r²SCAN run on Pt₄Cu₃ (R3) finished: volume = 13.9 Å³/atom
BEEF-vdW run on Fe₃PdNi₁₂ (P4/mmm), +4.5% shear strain between [001] and [110] finished: density of states within about 0.4 eV of the Fermi level = 0.948 states/eV per atom, spin polarisation near the Fermi level = -59.21 %, largest spin moment on one atom = 2.856 μB
PET-MAD-S 1.6 (machine-learned potential) run on V2CoIrSi2 (P-4m2), -1% uniaxial strain along [110] finished: energy relative to the unstrained cell = 0.935 meV/atom, uniaxial stress, positive in tension = -2.190 GPa
r²SCAN run on TaC (P6₃mc), on the lattice of TaN finished: mean distance to the nearest neighbour = 2.041 Å, mean distance from the C site to its 4 nearest neighbours = 2.058 Å
MACE-MPA-0+D3(BJ) (machine-learned potential) run on Sr2ZrTiO6 (P4/mmm) finished: energy of formation = -3.39 eV/atom
HSE06+D3 run on N₂O (Pnma), +2.25% shear strain between [001] and [100] finished: mean distance to the nearest neighbour = 1.146 Å, shortest distance from N to its first shell of neighbours = 1.125 Å, longest distance from N to its first shell of neighbours = 1.188 Å
HSE06+D3(BJ) run on 4H-SnS2 (P63mc), at 2 GPa finished: calculated smallest direct gap = 2.315 eV, median energy of the optical transitions = 6.572 eV; vs observed: SnS2 (CdI2 type (C6), P-3m1) at ambient pressure: smallest direct gap = 2.88 eV (direct transition, optical absorption)
GGA-PBEsol run on InAl₂P₃ (Imm2) finished: transverse speed of sound in a polycrystal = 3.515 km/s, elastic Debye temperature = 416.6 K
HSE run on V₂MoSi (Ama2) finished: calculated band gap = 0.00 eV
DFT-LDA run on Pt₇Li₃ (C2/m) finished: density of states within about 0.2 eV of the Fermi level = 0.627 states/eV per atom
GGA-PBEsol run on In₄Ga₂P₅As (P3m1) finished: energy of formation = -0.23 eV/atom
r²SCAN run on Sc₆In₂N (Fm3̄m) finished: density of states within about 0.2 eV of the Fermi level = 0.991 states/eV per atom
MACE-MPA-0 (machine-learned potential) run on V₂RhAuNi₈ (P4̄m2) finished: volume = 12.2 Å³/atom
GGA-PBEsol run on Mn4VFeTi2N2 (I4/mmm) finished: density = 6.973 g/cm³, mean distance to the nearest neighbour = 2.034 Å, lattice constant a = 5.316 Å, lattice constant c = 7.588 Å, mean distance from the Ti site to its 8 nearest neighbours = 2.664 Å
r²SCAN run on Ti₂WGe₂ (P4/mbm) finished: lattice constant a = 6.636 Å, lattice constant c = 3.515 Å, density = 9.116 g/cm³, mean distance to the nearest neighbour = 2.533 Å
GGA-PBEsol run on NiHg₃ (Pm3̄m) finished: density of states within about 0.2 eV of the Fermi level = 0.506 states/eV per atom, mean Fermi velocity = 6.971 10⁵ m/s, shear modulus (Hill average) = 13.95 GPa, Young's modulus (Hill average) = 39.97 GPa, elastic constant C11 = 115.3 GPa, elastic constant C12 = 91.67 GPa